DFT results

PBEsol predicts that a lone Sb ad-atom on W(211) (remark: not checked against measurements) has an adatom adsorption energy E_ads (gas-phase atom as zero, negative if bound) of -5.518 eV. r2SCAN gives Fe migration by the interstitial mechanism in V2N (P-31m) a Bader charge on Fe in the most stable configuration of -1.18 e, a μ(Fe) in the lowest-energy state of 0 Bohr magnetons, a ground-state relaxation volume of 12.9 Å^3 and a shortest Fe-V distance in the lowest-energy state of 2.02 Å. r2SCAN+rVV10 predicts that polar orthorhombic (Pca21) Hf0.5Zr0.5O2 with Se on 6.25% of the anion sites (mechanically free, single SQS configuration Hf16Zr16O60Se4, uniform polarization flip, spacer layers turn polar and polar layers turn into spacers) (remark: not checked against measurements) has a barrier height for polarization switching of 125.6 meV per formula unit, a total energy change on polarization reversal with the dopant configuration frozen of 82.5 meV per formula unit and a spontaneous polarization Ps (half the switched charge along c) of 51.6 μC/cm2. LAK with a full core hole on r2SCAN geometries predicts that an O atom (neighbours Ga at 1.83 Å (which has 4 O), In at 2.11 Å (6 O), In at 2.19 Å (6 O)) in a-In–Ga–Zn–O with cation ratio In:Ga:Zn = 2:3:1 (quenched sample no. 3, free of defects, convolved with a 1 eV broadening function, energies calibrated on the observed peak of ZnO) (remark: not checked against measurements; a learned potential made the glass) has an O K-edge σ_abs at peak 1 of 4 of 1.16 Mb, a cross section at the 2nd of 4 maxima in the O K-edge NEXAFS of 0.79 Mb, an O K-edge NEXAFS cross section at the 3rd of 4 maxima of 0.43 Mb and an O K-edge XAS peak cross-section (peak 4 of 4) of 0.35 Mb. ωB97M-V/SMD//B3LYP-D4 gives the aqueous cleavage of the Si-O bond of Si(OH)F2-OSiH3 (a cluster model of SiO2) by water (2 further explicit waters, in pure water, associative path) (remark: this method missed its lab check) a Gibbs free energy of the reactant complex relative to the separated reactants at 25 °C of 13.0 kJ mol⁻¹, a G(TS1) − G(separated reactants) for Si–O bond formation with H transfer at 25 °C of 52.7 kJ mol⁻¹, a relative free energy ΔG of the adduct IM1 at 25 °C (separated reactants taken as zero) of 36.7 kJ mol⁻¹, a Gibbs energy ΔG of transition state 2 (transfer of hydrogen) relative to the infinitely separated reactants at 25 °C of 42.1 kJ mol⁻¹, a second-intermediate free energy referenced to the free reactants (adduct, 25 °C) of 38.5 kJ mol⁻¹ and a Gibbs energy ΔG of the Si–O bond-breaking transition state TS3 at 25 °C referenced to infinitely separated reactants of 40.9 kJ mol⁻¹. DD-r2SCAN gives V(O)-V(Zr) in ordered Hf0.5Zr0.5O2 (No. 7) (at an O site coordinated by 1 Hf and 2 Zr (mean distance 2.11 Å), magnetic moment 1 μB in charge state +1 and 0 μB in charge state 0, metastable configuration in charge state +1) (remark: the host also self-traps holes; such values missed their lab check) a vertical photoluminescence energy for hole capture at charge 0 of 0.10 eV and a vertical excitation energy from the VBM to the defect level, initial charge state +1 of 2.80 eV. ωB97M-V/SMD//B3LYP-D4 predicts that the SiH2(OH)-SnH3 + H2O2 reaction in water (Si–Sn bond oxidation, cluster model of SiGeSn) (3 additional explicit water molecules, 1 M etchant, stepwise oxidation) (remark: this method missed its lab check; in ωB97M-V/SMD it lies below a neighboring minimum, so is no barrier from that side) has a ΔG_TS1 vs. isolated reactants (Si–O bond making plus 2 H transfers, T = 25 °C) of 69.5 kJ mol⁻¹ and a G_rel of the 2nd TS (2 H transfers, T = 25 °C, zero at isolated reactants) of 68.9 kJ mol⁻¹. ωB97M-V//ωB97X-D3(BJ) predicts that the gas-phase ion-pair formation e⁻ + Y(NH2)(NMe2)2 → Y(NH2)(NMe2)⁺ + NMe2⁻ + e⁻ (remark: not checked against measurements) has a 0 K thermochemical threshold energy of 8.38 eV. rev-vdW-DF2//r2SCAN+rVV10 gives atomic N adsorbed on graphite(0001) (adsorbate density 0.77 nm^-2) (remark: not checked against measurements) an E_ads (negative for stable adsorption) of -0.73 eV and an Ead referenced to 0.5 N2 of 4.42 eV. BEEF-vdW on rev-vdW-DF2 geometries gives an ordered monolayer of the carboxylic acid C11H5F17O2 (R-COOH → RCOO* + H*, R = 1H,1H,2H,2H-perfluorodecyl, H* on a surface anion) on unpassivated (0001) face of hexagonal La2O3 (molecules packed at 2.49 per nm², 1 to a cell) (remark: this kind of calculation missed its lab check; such changes were mostly too negative; includes a rearrangement of the surface) a ΔΦ (vacuum level shift, no band bending) of 0.52 eV. transition-state theory on r2SCAN+rVV10 with RPBE's prefactor predicts that a single Sb adatom at a close-packed step of fcc Co(100) (remark: this method missed its lab check on barriers; the prefactor is assumed, and may be tenfold off) has an exchange rate per path for step descent at 25 °C of 0.083 s⁻¹, an exchange rate per path for step descent at 100 °C of 41 s⁻¹, an exchange rate per path for step descent at 250 °C of 49000 s⁻¹ and an exchange rate per path for step descent at 400 °C of 2.5e+06 s⁻¹. HSE06 + transition-state theory with a kT/h prefactor predicts that V_O near the interface of HfO2/SiO2 on Si0.5Ge0.5(001) pseudomorphically strained to Si (0.3 Å into the Si0.5Ge0.5 from interface 1, the upper (001) face of Si0.5Ge0.5 against SiO2, total charge +1, reaction: Si-H-Si → Si-Si + H on a nearby anion) (remark: one path at one site in one model; the products have a lower arrangement; not checked against measurements) has a log10(k_rev/s⁻¹) with zero-point energy correction at 125 °C of -3.1 and a log10(k_rev/s⁻¹) with zero-point energy correction at 400 °C of 3.7.